Simulation summary

When SiHMe3 adsorbed on bare Cu(100) (adsorbed as the whole molecule, 0.99 per square nanometre) is calculated with rev-vdW-DF2 (remark: the same calculation in r2SCAN+rVV10 missed its lab check), the adsorption energy, defined as E(adsorbate/surface) − E(surface) − E(free adsorbate) is -0.59 eV.